Calculated properties

Task: estimate the ωB97X-D3(BJ) result for gaseous Ru(OH)2Cl2.
Answer: dipole moment 1.46 D

Task: estimate the ωB97X-D3(BJ) result for gaseous SnBrCl.
Answer: dipole moment 3.17 D

Task: estimate the ωB97X-D3(BJ) result for gaseous Ta(NH2)4Br.
Answer: dipole moment 4.88 D

Task: estimate the rev-vdW-DF2 result for gaseous Hf(C15H39N4Si3)(NHtBu) (C15H39N4Si3 has SMILES C[Si](C)(C)[N-]CCN(CC[N-][Si](C)(C)C)CC[N-][Si](C)(C)C) (from the crystal with space group Cc, 2 formula units per primitive cell, hypothetical packing copied from the Zr analogue, an ordered model of a disordered crystal).
Answer: dipole moment 2.20 D, lowest harmonic frequency 16 cm^-1 and average length of the Hf–N bonds 2.172 Å

Task: estimate the ωB97X-D3(BJ) result for gaseous Rh(SiH2Cl)(hfac)Cl(CO)2 (hfac: hexafluoroacetylacetonate) (remark: a species has a lower, rearranged form).
Answer: dipole moment 3.06 D

Task: estimate the ωB97X-D3(BJ) result for gaseous Hf(NH2)2I2.
Answer: dipole moment 3.24 D

Task: estimate the rev-vdW-DF2 result for gaseous Fe(C10H14O2)(CO)3 (C10H14O2 has SMILES CC(=O)OC1=CC(C)(C)CC=C1) (from the P-1 polymorph, 2 formula units per primitive cell).
Answer: dipole moment 4.36 D, lowest harmonic frequency 34 cm^-1 and average length of the Fe–C bonds 1.948 Å

Task: estimate the rev-vdW-DF2 result for gaseous Cr(hmds)2(tmeda) (from the C2/c polymorph, 4 formula units per primitive cell).
Answer: dipole moment 8.27 D and average length of the Cr–N bonds 2.164 Å